Relaxed structures from a DFT study of the reaction PH2C(CH3)3(g) → PHC(CH3)3* + H* (dissociative adsorption) at two atoms of one trimer (bare As and bare As) on clean InAs(111)B-2×2

They can include metastable forms and reference structures, such as a clean host or a free molecule. Learned potentials proposed many of the starting structures, and made any amorphous part.

A slab (As48C4H29In36P), relaxed in r2SCAN+rVV10 with the first 45 atoms held:
118
Lattice="14.8993 0 0 7.4496 12.9031 0 0 0 30" pbc="T T F"
H 3.526 0.086 6
H 5.761 1.204 6
H 13.061 3.011 6
H 10.976 4.388 6
H 13.211 5.505 6
H 5.611 7.312 6
H 18.425 8.689 6
H 5.761 9.806 6
H 13.061 11.613 6
As 4.966 0 6.51
As 12.416 4.301 6.51
As 4.966 8.602 6.51
H 12.416 0 7.4
H 1.242 2.151 7.4
H 8.691 2.151 7.4
H 4.966 4.301 7.4
H 8.691 6.452 7.4
H 16.141 6.452 7.4
H 12.416 8.602 7.4
H 8.691 10.753 7.4
H 16.141 10.753 7.4
In 4.966 0 9.15
In 12.416 0 9.15
In 1.242 2.151 9.15
In 8.691 2.151 9.15
In 4.966 4.301 9.15
In 12.416 4.301 9.15
In 8.691 6.452 9.15
In 16.141 6.452 9.15
In 4.966 8.602 9.15
In 12.416 8.602 9.15
In 8.691 10.753 9.15
In 16.141 10.753 9.15
As 0 0 10.028
As 7.45 0 10.028
As 3.725 2.151 10.028
As 11.175 2.151 10.028
As 7.45 4.301 10.028
As 14.899 4.301 10.028
As 3.725 6.452 10.028
As 11.175 6.452 10.028
As 7.45 8.602 10.028
As 14.899 8.602 10.028
As 11.175 10.753 10.028
As 18.624 10.753 10.028
In 14.808 0.002 12.628
In 7.362 4.303 12.628
In 14.81 8.597 12.628
In 7.433 0.006 12.703
In 11.242 2.102 12.66
In 3.79 2.202 12.658
In 14.879 4.303 12.707
In 3.789 6.402 12.66
In 11.246 6.499 12.659
In 7.423 8.603 12.703
In 11.239 10.707 12.657
In 18.688 10.802 12.659
As 2.476 0.002 13.183
As 9.929 4.302 13.186
As 17.375 8.601 13.186
As 9.939 0 13.605
As 2.488 4.301 13.608
As 9.934 8.602 13.587
As 13.673 2.148 13.671
As 6.222 2.157 13.665
As 6.222 6.447 13.668
As 13.674 6.454 13.677
As 6.222 10.759 13.666
As 13.675 10.752 13.652
In 2.481 0.003 15.717
In 9.934 4.303 15.721
In 17.379 8.601 15.721
In 6.1 2.338 16.344
In 2.696 4.301 16.304
In 6.103 6.268 16.347
In 10.14 8.606 16.272
In 13.549 10.574 16.322
In 21 10.939 16.344
In 17.593 12.901 16.3
In 13.55 1.966 16.35
In 13.556 6.626 16.363
As 4.836 0.002 16.89
As 1.308 2.039 16.895
As 8.754 2.259 16.879
As 12.285 4.299 16.906
As 8.759 6.345 16.887
As 16.209 6.56 16.896
As 19.737 8.605 16.888
As 16.201 10.642 16.889
As 8.756 10.863 16.883
As 4.951 4.302 17.621
As 12.393 8.61 17.581
As 19.847 12.902 17.621
As 1.769 1.237 19.163
As 9.204 3.048 19.151
As 11.365 4.294 19.174
As 9.211 5.544 19.159
As 16.674 7.354 19.166
As 18.83 8.609 19.159
As 16.667 9.848 19.16
As 9.222 11.644 19.156
As 11.377 12.893 19.162
H 10.969 8.506 20.21
H 13.165 9.813 20.21
P 13.346 7.025 21.076
C 11.01 8.481 21.302
C 13.161 9.77 21.302
H 10.484 7.586 21.644
H 10.468 9.354 21.68
H 14.195 9.816 21.651
H 12.64 10.659 21.671
C 12.454 8.51 21.808
H 12.746 6.031 21.897
H 14.513 7.104 21.884
C 12.467 8.486 23.335
H 11.967 7.597 23.724
H 13.487 8.5 23.726
H 11.944 9.366 23.725

A slab (As48C4H29In36P), relaxed in r2SCAN+rVV10 with the first 45 atoms held:
118
Lattice="14.8993 0 0 7.4496 12.9031 0 0 0 30" pbc="T T F"
H 3.526 0.086 6
H 5.761 1.204 6
H 13.061 3.011 6
H 10.976 4.388 6
H 13.211 5.505 6
H 5.611 7.312 6
H 18.425 8.689 6
H 5.761 9.806 6
H 13.061 11.613 6
As 4.966 0 6.51
As 12.416 4.301 6.51
As 4.966 8.602 6.51
H 12.416 0 7.4
H 1.242 2.151 7.4
H 8.691 2.151 7.4
H 4.966 4.301 7.4
H 8.691 6.452 7.4
H 16.141 6.452 7.4
H 12.416 8.602 7.4
H 8.691 10.753 7.4
H 16.141 10.753 7.4
In 4.966 0 9.15
In 12.416 0 9.15
In 1.242 2.151 9.15
In 8.691 2.151 9.15
In 4.966 4.301 9.15
In 12.416 4.301 9.15
In 8.691 6.452 9.15
In 16.141 6.452 9.15
In 4.966 8.602 9.15
In 12.416 8.602 9.15
In 8.691 10.753 9.15
In 16.141 10.753 9.15
As 0 0 10.028
As 7.45 0 10.028
As 3.725 2.151 10.028
As 11.175 2.151 10.028
As 7.45 4.301 10.028
As 14.899 4.301 10.028
As 3.725 6.452 10.028
As 11.175 6.452 10.028
As 7.45 8.602 10.028
As 14.899 8.602 10.028
As 11.175 10.753 10.028
As 18.624 10.753 10.028
In 14.814 0.003 12.627
In 7.36 4.301 12.629
In 14.81 8.605 12.628
In 7.426 0.002 12.704
In 11.24 2.105 12.658
In 3.791 2.203 12.66
In 14.884 4.305 12.705
In 3.791 6.403 12.659
In 11.242 6.502 12.659
In 7.433 8.597 12.703
In 11.24 10.706 12.659
In 18.689 10.803 12.657
As 2.479 0.003 13.187
As 9.927 4.303 13.183
As 17.377 8.603 13.183
As 9.935 0.002 13.595
As 2.49 4.302 13.61
As 9.94 8.603 13.604
As 6.223 2.156 13.672
As 13.674 2.15 13.66
As 6.222 6.447 13.669
As 13.675 6.458 13.666
As 13.671 10.75 13.668
As 6.226 10.754 13.652
In 2.481 0.009 15.722
In 9.931 4.303 15.718
In 17.382 8.606 15.718
In 10.137 0 16.285
In 13.555 1.979 16.335
In 2.695 4.298 16.308
In 6.095 6.271 16.348
In 13.559 6.644 16.344
In 10.146 8.6 16.298
In 13.542 10.575 16.346
In 21.012 10.931 16.323
In 6.108 2.339 16.353
As 4.834 0.007 16.899
As 1.304 2.042 16.901
As 8.765 2.263 16.898
As 12.289 4.311 16.887
As 8.752 6.344 16.882
As 16.213 6.565 16.89
As 19.736 8.609 16.895
As 16.201 10.646 16.882
As 8.761 10.863 16.883
As 4.951 4.303 17.625
As 12.4 8.604 17.619
As 19.853 12.9 17.574
As 3.917 -0.001 19.168
As 1.751 1.241 19.176
As 9.239 3.061 19.167
As 11.382 4.328 19.159
As 9.217 5.559 19.154
As 16.669 7.365 19.16
As 18.822 8.624 19.165
As 16.659 9.86 19.154
As 9.214 11.649 19.158
H 12.839 1.575 20.105
H 20.874 11.803 20.334
H 18.487 12.698 20.275
C 20.806 11.773 21.426
C 18.466 12.66 21.367
P 13.159 1.616 21.492
H 10.323 0.523 21.722
H 20.432 10.784 21.71
H 18.069 11.681 21.662
H 12.023 2.413 21.806
H 6.915 11.884 21.833
C 19.862 12.856 21.952
C 19.801 12.796 23.48
H 19.421 11.82 23.797
H 13.337 0.032 23.929
H 11.682 0.658 23.881

A slab (As48C4H29In36P), relaxed in r2SCAN+rVV10 with the first 45 atoms held:
118
Lattice="14.8993 0 0 7.4496 12.9031 0 0 0 30" pbc="T T F"
H 3.526 0.086 6
H 5.761 1.204 6
H 13.061 3.011 6
H 10.976 4.388 6
H 13.211 5.505 6
H 5.611 7.312 6
H 18.425 8.689 6
H 5.761 9.806 6
H 13.061 11.613 6
As 4.966 0 6.51
As 12.416 4.301 6.51
As 4.966 8.602 6.51
H 12.416 0 7.4
H 1.242 2.151 7.4
H 8.691 2.151 7.4
H 4.966 4.301 7.4
H 8.691 6.452 7.4
H 16.141 6.452 7.4
H 12.416 8.602 7.4
H 8.691 10.753 7.4
H 16.141 10.753 7.4
In 4.966 0 9.15
In 12.416 0 9.15
In 1.242 2.151 9.15
In 8.691 2.151 9.15
In 4.966 4.301 9.15
In 12.416 4.301 9.15
In 8.691 6.452 9.15
In 16.141 6.452 9.15
In 4.966 8.602 9.15
In 12.416 8.602 9.15
In 8.691 10.753 9.15
In 16.141 10.753 9.15
As 0 0 10.028
As 7.45 0 10.028
As 3.725 2.151 10.028
As 11.175 2.151 10.028
As 7.45 4.301 10.028
As 14.899 4.301 10.028
As 3.725 6.452 10.028
As 11.175 6.452 10.028
As 7.45 8.602 10.028
As 14.899 8.602 10.028
As 11.175 10.753 10.028
As 18.624 10.753 10.028
In 14.809 0.008 12.629
In 7.362 4.301 12.627
In 14.81 8.602 12.627
In 7.424 0 12.702
In 11.248 2.104 12.659
In 3.79 2.202 12.66
In 14.878 4.296 12.708
In 3.789 6.4 12.659
In 11.243 6.502 12.659
In 7.432 8.599 12.704
In 11.238 10.707 12.659
In 18.691 10.8 12.657
As 2.475 0.003 13.187
As 9.929 4.302 13.181
As 17.377 8.601 13.182
As 9.934 0.001 13.585
As 2.487 4.3 13.611
As 9.94 8.603 13.603
As 13.673 2.147 13.685
As 6.223 2.156 13.666
As 6.222 6.446 13.664
As 13.675 6.456 13.667
As 13.671 10.747 13.664
As 6.226 10.756 13.657
In 2.479 0.011 15.723
In 9.936 4.306 15.715
In 17.381 8.602 15.717
In 10.139 -0.001 16.27
In 6.108 2.338 16.344
In 2.694 4.299 16.308
In 6.101 6.263 16.341
In 13.554 6.642 16.345
In 10.144 8.609 16.297
In 13.55 10.568 16.342
In 20.999 10.934 16.33
In 13.553 1.97 16.376
As 4.843 0.002 16.88
As 1.306 2.041 16.913
As 8.764 2.264 16.885
As 12.289 4.309 16.895
As 8.754 6.347 16.878
As 16.209 6.565 16.894
As 19.739 8.6 16.886
As 16.205 10.644 16.88
As 8.757 10.868 16.888
As 4.953 4.3 17.621
As 12.398 8.605 17.619
As 19.832 12.889 17.596
As 9.207 5.56 19.15
As 1.783 1.238 19.18
As 9.225 3.063 19.155
As 11.372 4.326 19.161
As 16.672 7.369 19.162
As 18.833 8.613 19.156
As 16.678 9.865 19.152
As 9.246 11.647 19.158
As 11.399 12.9 19.154
H 21.272 11.656 20.345
H 11.704 1.494 20.662
H 19.541 11.651 20.703
P 13.11 1.555 20.856
C 20.536 11.703 21.152
H 0.532 0.052 21.843
H 20.668 10.818 21.782
H 13.018 2.542 21.877
C 13.257 0.065 21.996
C 14.657 0.094 22.612
H 11.192 0.077 22.683
C 12.201 0.093 23.099
H 14.815 0.997 23.206
H 7.34 12.134 23.27
H 12.298 0.984 23.722
H 19.763 12.119 23.745
